Relaxed structures from a DFT study of Zn on Al's site near the interface of amorphous Al2O3 on amorphous InGa3Zn2O8

They can include metastable forms and reference structures, such as a clean host or a free molecule. Learned potentials proposed many of the starting structures, and made any amorphous part.

A periodic cell (Al103Ga60In20O316Zn41, net moment 1 μB), relaxed in HSE06:
540
Lattice="11 11 0 -11 11 0 0 0 25.3497" pbc="T T T"
Ga -2.629 3.931 0.216
O -3.139 9.358 0.222
O 7.867 9.363 0.22
Ga -2.632 14.941 0.219
O 0.276 9.899 0.274
O 0.276 20.897 0.266
In 2.532 3.894 0.393
In 2.524 14.898 0.4
O -5.392 7.189 0.699
O 5.617 7.187 0.717
Zn -3.479 11.3 0.694
Zn 7.535 11.308 0.695
Zn -7.413 11.684 0.671
Zn 3.593 11.685 0.671
Ga -1.421 9.083 0.924
Ga -5.459 16.238 0.944
Ga 5.539 16.238 0.946
Ga -1.419 20.082 0.921
Ga 3.43 7.327 0.985
Ga 3.439 18.332 0.977
O -2.061 5.489 1.139
O 3.684 5.461 1.118
O 3.682 16.465 1.116
In -0.031 6.187 1.236
O 1.506 7.713 1.179
O -5.221 14.181 1.194
O 5.788 14.189 1.196
O -2.057 16.492 1.151
In -0.028 17.189 1.229
O 1.51 18.713 1.169
O -2.015 2.856 1.593
O -2.023 13.864 1.598
O 0.337 0.991 1.728
Zn -0.065 2.881 1.651
O -7.727 10.129 1.748
O 3.277 10.13 1.746
O 0.335 11.996 1.729
O -8.039 13.307 1.673
O 2.969 13.308 1.669
Zn -0.077 13.882 1.651
Zn -9.569 9.69 1.881
Zn 1.436 9.691 1.884
O -2.027 10.538 2.14
O 8.976 10.541 2.139
O -4.726 11.351 2.194
O 6.281 11.358 2.189
O -1.132 7.796 2.325
O 0.739 15.485 2.333
O -1.128 18.801 2.324
O 0.723 4.487 2.351
Ga -4.959 13.098 2.612
Ga 6.044 13.102 2.613
O -7.075 7.819 2.745
O 3.923 7.819 2.746
O -5.019 5.52 2.782
Zn -2.706 6.412 2.763
O -5.016 16.511 2.781
Zn -2.698 17.418 2.775
O -3.76 8.001 3.103
O 7.243 8.005 3.1
Ga -0.717 11.386 3.125
Ga 10.284 11.388 3.126
Zn -2.312 3.668 3.274
Ga -5.396 7.295 3.322
Ga 5.607 7.29 3.301
Zn -2.328 14.682 3.275
Ga -7.162 9.888 3.459
Ga 3.844 9.89 3.455
In -3.722 10.007 3.471
In 7.283 10.011 3.468
Ga -8.182 13.022 3.456
Ga 2.822 13.027 3.452
O 0.369 9.843 3.586
O 0.367 20.843 3.588
O 0.946 6.739 3.898
O -3.722 13.447 3.933
O 7.278 13.448 3.939
O -6.353 13.543 3.854
O 4.65 13.548 3.856
Zn -6.234 15.578 3.899
Zn 4.769 15.584 3.906
O 0.937 17.736 3.889
Ga -0.296 8.086 3.958
Ga -0.299 19.088 3.963
Ga 1.254 4.83 4.081
O -8.145 11.364 4.146
O 2.862 11.368 4.138
Ga 1.252 15.827 4.07
O -1 1.833 4.282
O -2.313 5.237 4.298
Zn 2.803 7.144 4.295
O -1 12.828 4.283
O -2.317 16.242 4.313
Zn 2.794 18.139 4.28
O -5.593 9.747 4.387
O 5.414 9.767 4.383
O 1.754 2.963 4.575
O 1.752 13.963 4.569
O 3.097 5.215 4.663
O 3.092 16.215 4.656
O -8.061 8.918 5.008
O 2.952 8.928 5.009
O -2.393 10.67 4.954
O 8.611 10.673 4.954
O -5.879 7.211 5.146
O 5.124 7.224 5.13
Zn -9.417 10.338 5.121
Zn 1.591 10.345 5.111
Ga -2.702 12.516 5.206
Ga 8.298 12.516 5.211
O -0.977 8.026 5.63
Ga -5.533 13.458 5.561
Ga 5.471 13.458 5.562
O -5.103 15.26 5.616
O 5.896 15.264 5.62
O -0.975 19.027 5.641
O 0.518 4.7 5.824
O 0.512 15.703 5.811
Zn -0.303 2.908 5.864
Zn -0.311 13.914 5.861
Ga -6.412 8.838 5.962
Ga 4.611 8.854 5.955
O -4.372 12.155 6.101
O 6.637 12.166 6.124
In -3.2 4.975 6.196
In -3.203 15.973 6.218
Zn 4.801 5.866 6.397
Zn 4.79 16.861 6.425
O -2.253 2.857 6.495
In 2.432 3.859 6.517
O -2.254 13.847 6.498
In 2.428 14.869 6.507
Zn -0.261 6.342 6.585
Zn -0.264 17.335 6.588
In -1.894 9.575 6.705
In 9.108 9.578 6.711
O 0.583 10.303 6.7
O -6.961 13.441 6.74
O 4.037 13.452 6.735
O 0.563 21.293 6.707
O -6.48 10.431 6.981
O 4.536 10.443 6.98
O -3.914 9.177 7.236
O 7.088 9.178 7.232
O 0.953 2.47 7.449
Ga -4.711 10.815 7.356
Ga 6.302 10.821 7.385
O -1.829 5.728 7.461
O 1.323 7.07 7.472
O 0.951 13.489 7.451
O -1.817 16.714 7.475
O 1.294 18.068 7.51
O -4.697 17.022 7.638
O 3.628 5.087 7.722
O -4.706 6.003 7.664
O 3.597 16.093 7.734
O -6.799 8.035 7.772
O 4.22 8.05 7.765
Ga 0.857 8.761 7.781
Zn -9.514 11.596 7.782
Zn 1.487 11.615 7.766
Ga 0.833 19.76 7.807
O -2.128 11.262 8.09
O 8.846 11.262 8.091
Ga -6.562 12.916 8.449
Ga 4.43 12.93 8.446
O -0.89 8.84 8.46
In -2.959 13.211 8.489
In 8.033 13.216 8.48
O -0.906 19.88 8.519
Zn 2.882 6.709 8.678
Ga -7.151 9.773 8.658
Ga 3.859 9.784 8.651
O -4.881 12.153 8.686
O 6.112 12.175 8.701
Zn 2.845 17.686 8.718
In -4.839 7.82 8.774
In 6.176 7.824 8.773
O -8.971 9.53 8.917
O 2.04 9.518 8.918
O -7.855 11.734 8.89
O 3.142 11.737 8.871
Ga -5.564 15.83 8.917
O -3.887 14.99 9.018
Ga 5.445 15.834 8.96
O -3.884 3.987 9.084
Ga 0.364 2.742 9.22
Zn -2.224 5.126 9.23
Ga 0.365 13.759 9.217
Zn -2.235 16.141 9.248
O -1.359 3.216 9.521
O -1.355 14.225 9.55
O -5.542 9.68 9.626
O 5.477 9.705 9.615
O -6.513 14.298 9.649
O 0.249 0.874 9.703
O 0.258 11.889 9.704
O 4.468 14.308 9.651
O 1.609 3.959 9.828
Ga 9.591 10.927 9.792
Ga -1.403 10.956 9.798
O 4.849 6.293 9.939
Ga -1.513 7.911 9.904
O 1.576 14.974 9.88
O -6.158 6.297 9.973
O -3.23 7.312 9.968
O -3.23 18.3 9.977
Ga -1.518 18.92 9.965
O -0.934 6.242 10.35
Zn -9.075 11.067 10.378
Zn 1.932 11.059 10.357
O -0.959 17.241 10.408
Zn -4.7 11.219 10.54
O 2.12 6.931 10.62
Zn 6.284 11.249 10.566
O -2.785 12.017 10.564
O 8.216 12.007 10.569
O 2.083 17.9 10.666
Ga 3.08 3.356 10.824
Ga 3.066 14.37 10.835
O -1.211 9.475 10.975
O -1.238 20.485 11.033
In 0.747 5.426 11.154
O 2.992 9.819 11.34
In 0.696 16.407 11.259
O -8.048 9.799 11.35
O -8.558 12.772 11.537
O 2.443 12.763 11.513
In -1.861 2.591 11.662
Zn -3.166 6.314 11.739
Ga 4.427 6.365 11.736
In -1.832 13.602 11.681
Zn -3.166 17.291 11.77
Ga 4.43 17.37 11.777
Ga 2.202 8.301 11.883
Ga 2.186 19.276 11.915
O -0.028 3.556 11.98
O 3.542 4.68 12.037
O -5.673 11.944 12.051
O 5.331 12.022 12.081
O -0.023 14.567 12.123
O -2.841 15.412 12.125
O 3.555 15.671 12.059
O -2.779 4.464 12.154
O -4.925 6.906 12.42
O 6.064 6.948 12.363
Zn -7.31 11.112 12.543
Zn 3.666 11.186 12.533
Ga -1.139 9.091 12.823
O -0.71 12.071 12.802
Ga 1.061 12.568 12.789
O -0.675 1.119 12.854
Ga 1.11 1.566 12.85
Ga -1.15 20.109 12.901
O 3.495 7.469 12.958
O -2.5 7.842 12.957
O 0.639 8.323 12.98
O 3.502 18.481 12.993
O -2.502 18.839 13.004
O 0.636 19.366 13.012
O 0.648 5.648 13.274
Ga -4.821 12.761 13.412
Ga 6.204 12.861 13.425
O 0.565 16.7 13.363
Ga 6.726 8.25 13.514
O 1.953 11.072 13.502
Ga -4.254 8.233 13.55
O -8.985 11.104 13.557
O -2.978 13.068 13.634
O 8.049 13.132 13.609
O -5.063 14.557 13.619
Al 0.069 4.064 13.691
O 6.008 14.672 13.687
Al -3.163 4.093 13.838
Zn 4.115 4.129 13.77
O -4.421 10.026 13.802
O 6.6 10.039 13.809
Al -3.246 15.013 13.801
Zn 4.134 15.133 13.784
Al 0.144 15.083 13.914
O 1.377 13.804 14.048
O 1.313 2.885 14.084
Al 0.733 7.057 14.264
Al 0.709 18.134 14.326
O -1.274 10.019 14.403
O 9.713 10.061 14.476
O -1.432 4.052 14.609
Ga -1.557 11.93 14.566
Ga 9.465 11.984 14.597
O -1.501 15.038 14.633
O -3.635 16.494 14.694
O -3.48 5.605 14.806
Al -7.235 7.511 14.839
Al 3.758 7.497 14.772
O 4.228 5.716 15.018
O 4.222 16.712 15.026
O -5.199 7.609 15.11
O 5.789 7.627 15.07
O -7.577 9.319 15.116
O 3.351 9.284 15.08
Al 2 10.484 15.131
O -5.469 12.317 15.142
O 5.54 12.366 15.124
Al -8.913 10.519 15.191
O 2.122 6.802 15.264
O -0.643 7.289 15.301
Al -4.496 10.813 15.346
Al 6.518 10.849 15.345
O 2.116 17.826 15.282
O -0.639 18.48 15.371
O 3.326 3.443 15.52
O 3.338 14.433 15.518
Zn -2.024 17.209 15.453
Al -5.102 5.793 15.636
Al -5.101 16.768 15.634
Al -2.192 6.492 15.729
Al 1.525 13.522 15.819
O -0.413 1.935 15.902
Al 1.501 2.546 15.862
Al 2.597 5.146 15.897
Al -1.022 8.999 15.898
O -2.895 11.319 15.93
O 8.086 11.465 15.902
O -0.45 12.9 15.854
O 0.873 15.308 15.857
Al 2.562 16.141 15.857
O 0.685 9.671 16.044
O 2.329 11.952 16.041
Al -0.968 20.106 16.032
O 0.907 4.307 16.14
O -2.682 8.214 16.103
O -8.63 12.008 16.066
O 0.745 20.75 16.076
Al -6.178 13.677 16.172
Al 4.842 13.705 16.175
O 8.21 8.629 16.287
Al -1.101 3.598 16.41
Al -1.216 14.489 16.424
O -5.209 9.777 16.547
O 5.716 9.845 16.521
O -5.155 15.104 16.492
O 5.871 15.134 16.493
Al 6.446 8.189 16.744
Al 4.064 9.396 16.704
Al -4.348 8.204 16.764
Al -6.874 9.351 16.766
O -1.93 5.209 16.942
O -2.815 2.913 16.968
O -6.902 7.638 17.016
O -2.887 13.794 16.992
O -1.986 16.059 17.022
O 4.202 7.701 17.057
O -4.244 6.373 17.188
O -4.301 17.393 17.165
Al -3.603 4.452 17.368
Al -3.639 15.372 17.378
Al -2.953 12.142 17.503
Al 8.073 12.255 17.482
O 2.744 5.348 17.633
O -8.025 10.222 17.648
O 2.652 16.296 17.604
O 2.938 10.206 17.651
O -6.583 12.945 17.683
O 4.401 12.949 17.665
O 1.65 2.555 17.827
Al 1.192 9.624 17.779
O 1.645 13.566 17.761
Al 1.241 20.649 17.799
Al 2.774 12.032 17.914
Al -8.21 12.052 17.938
Al 2.928 17.966 18.142
O -0.722 20.146 18.091
O -0.592 3.483 18.229
Al 1.284 4.374 18.238
Al 3.004 7.014 18.171
O 1.524 7.964 18.226
O -0.688 9.111 18.152
O -0.566 14.437 18.206
O 1.48 18.967 18.22
O 6.646 11.645 18.325
Al 1.272 15.327 18.331
O 6.959 8.555 18.419
O -4.377 11.572 18.36
O -4.057 8.524 18.493
O -1.53 11.796 18.491
O 9.468 11.84 18.488
Al 0.036 1.832 18.567
O 0.223 5.754 18.58
O -10.008 11.222 18.614
O 0.997 11.218 18.593
Al 0.029 12.79 18.553
O 0.214 16.727 18.574
Al -1.454 16.061 18.904
Al -3.657 17.812 18.884
Al -0.168 18.434 18.925
Al -1.42 5.075 18.967
Al -3.642 6.828 18.958
Al -0.134 7.446 18.964
O -1.916 17.87 19.048
O -3.392 4.802 19.094
O -1.898 6.874 19.111
O -3.45 15.79 19.091
Al -5.756 12.54 19.228
Al 5.234 12.569 19.212
Al 9.565 10.274 19.343
Al -4.525 10.037 19.437
Al 6.489 10.1 19.364
Al -1.428 10.24 19.366
O -6.201 9.357 19.638
O 4.858 9.361 19.655
O -7.495 11.936 19.684
O 3.508 11.934 19.666
O 3.578 6.833 19.806
O 3.546 17.796 19.765
O 1.971 4.279 20.041
O -4.951 6.444 20.101
O 6.077 6.476 20.094
O -4.941 13.906 20.141
O 6.055 13.926 20.132
O 1.972 15.244 20.061
O -2.921 10.085 20.24
O 8.063 10.068 20.209
O 0.567 1.905 20.282
O 0.585 12.894 20.258
Al -9.921 11.161 20.494
Al 1.098 11.151 20.486
Al -4.76 15.715 20.516
Al 6.235 15.708 20.529
Al -6.01 7.834 20.621
O -8.813 9.742 20.587
O 2.214 9.747 20.591
O -5.179 11.457 20.649
O 5.832 11.48 20.614
O -1.144 15.716 20.647
O 0.268 18.508 20.647
O -1.111 4.711 20.689
O 0.305 7.499 20.682
Al 5.024 7.848 20.663
Al -7.135 10.465 20.68
Al 3.889 10.47 20.675
Al 3.037 5.503 20.804
O -0.447 10.328 20.789
Al 3.024 16.495 20.809
O -0.471 21.339 20.781
Al 1.415 3.07 21.221
Al 1.396 14.042 21.246
O 4.465 4.606 21.379
O 4.45 15.605 21.389
Al 0.159 5.831 21.54
Al 1.839 8.153 21.537
Al -4.329 12.827 21.484
Al 6.668 12.834 21.481
Al 0.113 16.841 21.495
Al 1.807 19.149 21.518
O -4.66 8.628 21.561
O 6.346 8.604 21.649
O 1.917 6.261 21.932
O -7.324 8.198 21.871
O 3.697 8.235 21.896
Al -3.289 9.581 21.898
Al 7.709 9.585 21.884
O 1.871 17.252 21.901
O -3.724 4.887 22.032
O -2.654 13.35 21.98
O 8.342 13.359 21.972
O -3.729 15.881 22.032
Al -2.038 4.228 22.144
Al -2.036 15.228 22.134
O -8.223 13.453 22.239
O -9.896 11.386 22.287
O 1.115 11.4 22.28
O 2.769 13.461 22.26
O 0.536 4.008 22.395
O 0.475 14.983 22.378
O -7 10.931 22.483
O 4.022 10.952 22.476
Al -0.271 10.18 22.598
Al -6.773 14.388 22.645
Al -0.283 21.177 22.594
O -1.804 9.06 22.722
Al 4.22 14.395 22.658
O -1.137 17.046 22.742
O -1.811 20.065 22.717
O -1.112 6.04 22.773
O 7.204 11.112 22.844
O -5.288 13.447 22.847
O 5.712 13.465 22.842
O -3.792 11.098 22.862
O 0.913 8.829 23.04
Al -8.428 11.833 23.039
Al 2.583 11.83 23.043
O 0.897 19.815 23.027
Al -4.346 5.774 23.44
O -5.91 6.411 23.415
O 5.09 6.409 23.43
Al -4.344 16.774 23.439
Al -1.663 7.477 23.545
Al -6.71 7.925 23.472
Al 4.3 7.929 23.492
Al -5.532 10.818 23.509
Al 5.477 10.812 23.518
Al -2.469 12.361 23.465
Al 8.532 12.372 23.459
Al -1.671 18.479 23.538
O -1.669 3.776 23.934
O -0.963 11.482 23.87
O 10.029 11.484 23.87
O -1.68 14.793 23.941
O -3.34 7.12 24.02
O -3.337 18.113 24.036
Al 0.096 3.979 24.06
O -5.532 9.151 24.121
Al 0.085 14.975 24.058
O 5.461 9.16 24.161
O -6.89 14.482 24.406
O 4.111 14.489 24.416
O 2.965 8.028 24.641
O 2.964 19.031 24.63
O -8.844 11.566 24.693
O 2.158 11.562 24.694
O -4.304 4.592 24.825
Al 1.13 8.392 24.781
Al -5.232 13.591 24.764
Al 5.769 13.598 24.764
O -4.306 15.59 24.828
Al 1.127 19.389 24.771
O -5.823 11.86 24.902
O 5.179 11.87 24.897
O -3.414 12.909 24.867
O 7.587 12.916 24.862
O 0.972 5.154 25.018
O -0.658 7.708 24.99
Al -4.35 8.193 25.046
O 0.969 16.155 25.002
O -0.659 18.704 24.981
O 0.565 2.602 25.061
Al 6.655 8.192 25.057
O 0.563 13.601 25.061
Al 0.443 0.758 25.212
Al 0.445 11.757 25.215
